{"compound": "GaP:Zn (F-43m, N_Zn = 7.7×10²⁰ cm⁻³, 3.12% of Ga sites)", "system": "neutral dopants in a periodic supercell, undoped r2SCAN lattice parameters, without SOC", "method": "HSE06 on r2SCAN geometries", "remark": "not checked against measurements", "carrier group velocity at the Fermi surface divided by that of the pristine host band, corrected for the array's zone folding": 1, "Fermi-surface spectral weight of the unfolded band [%]": 95, "site-projected band weight on Zn (Fermi surface) [%]": 2.3, "wavefunction weight of the undoped band on the replaced atom at kF [%]": 0.8}
{"compound": "c-Ge (Fd-3m) at a substitutional Be doping level of 6.8×10²⁰ cm⁻³ (atomic fraction 1.56%)", "system": "periodic neutral impurities, r2SCAN lattice of the undoped host, spin-orbit coupling neglected, conduction band minimum taken at the L point", "method": "TASK on r2SCAN geometries", "remark": "not checked against measurements", "carrier group velocity at the Fermi surface divided by that of the pristine host band, corrected for the array's zone folding": 0.99, "Fermi-surface spectral weight of the unfolded band [%]": 93, "site-projected band weight on Be (Fermi surface) [%]": 2.3, "wavefunction weight of the undoped band on the replaced atom at kF [%]": 1.6}
{"compound": "AlAs:Se (F-43m, N_Se = 6.8×10²⁰ cm⁻³, 3.12% of As sites)", "system": "neutral dopants in a periodic supercell, undoped r2SCAN lattice parameters, without SOC", "method": "TASK on r2SCAN geometries", "remark": "not checked against measurements", "carrier group velocity at the Fermi surface divided by that of the pristine host band, corrected for the array's zone folding": 1.01, "Fermi-surface spectral weight of the unfolded band [%]": 92, "site-projected band weight on Se (Fermi surface) [%]": 3.4, "wavefunction weight of the undoped band on the replaced atom at kF [%]": 1.4}
{"compound": "silicon-doped GaAlAs2 (P-4m2) with [Si_Ga] = 1.4×10²¹ cm⁻³ (12.5% of that sublattice)", "system": "ordered alloy supercell, periodic charge-neutral doping, pristine r2SCAN lattice constants, SOC not included", "method": "HSE06 on r2SCAN geometries", "remark": "not checked against measurements", "carrier group velocity at the Fermi surface divided by that of the pristine host band, corrected for the array's zone folding": 1, "Fermi-surface spectral weight of the unfolded band [%]": 88, "site-projected band weight on Si (Fermi surface) [%]": 11, "wavefunction weight of the undoped band on the replaced atom at kF [%]": 6.1}